Formula & Space group & Case & Theory & Mean NN distance [angstrom] & Distance between the top and bottom atomic planes of the slab [angstrom] & Shortest interatomic distance [angstrom] \\
\hline
tetragonal MgIn$_4$Ga$_4$(001) slab & I4/mmm, tetragonal & t$_{film}$ = 9.4 Å & DFT-PBEsol & 2.949 & 7.370 & 2.811 \\